First-principles data

cubic yttrium oxide (space group Ia-3, cubic), vanadium-for-Y substitution (site 1 of 2), 1/16 substitution | PBEsol+SOC | cell spin magnetic moment: 2 μ_B | max. atomic spin moment m_s: 1.825 μ_B | magnitude of the largest atomic orbital magnetic moment: 0.248 μ_B
ordered BaSe0.75Te0.25 (space group I4/mmm, tetragonal) | HSE06 hybrid DFT | computed bandgap: 2.6 eV
Sc2Zn2Al(100) surface (space group P4/mbm, tetragonal), thickness t = 13.4 Å | AM05 | work function Φ: 2.6 eV
ScHf2Zr4 (space group R-3m), (0001) surface, 17.9 Å film | DFT (PBEsol) | N(E) within ~0.2 eV of E_F: 1.195 states/eV per atom
Mn2SnS4 (space group Cmmm), P substituting for S (5-fold site), 1 in 16 | r2SCAN+rVV10 (remark: doubtful: it includes the strain energy of another functional's geometry) | substitutional energy: 2.3 eV
LiNbO3-type magnesium titanate, Au-for-Ti substitution (AuTi), 1/8 substitution | LDA+U | cell spin magnetic moment: 0.998 μ_B | max. atomic spin moment m_s: 0.362 μ_B
Sc2CF2 (space group P-3m1, trigonal), 2D sheet, 1-layer-thick film | r2SCAN+rVV10 | valence band maximum below the vacuum level: 5.2 eV
Ti2Ni-type Hf2Rh, Zr-for-Hf substitution (ZrHf) (6-fold site), 1/16 substitution | DFT (PBEsol) | N(E) within ~0.4 eV of E_F: 0.921 states/eV per atom
Mg3Al2SiO8 (space group Cm) | MACE-MPA-0+D3(BJ) (machine-learned potential) | formation enthalpy: -2.9 eV per atom
ordered Li4Sn0.5Ge0.5O4 (space group Amm2, orthorhombic) | MACE-MPA-0 (machine-learned potential) | mixing energy relative to Li4GeO4 and Li4SnO4 in the Cmcm structure: 3.141 meV per atom
SbTeCl (space group P3m1, trigonal), 2D sheet, 1-layer-thick film | LDA+SOC | computed E_g (direct): 1.495 eV
Au6Ag (space group P4/mmm, tetragonal), Zn-for-Ag substitution (ZnAg), 1/4 substitution | r2SCAN meta-GGA | N(E) within ~0.4 eV of E_F: 0.244 states/eV per atom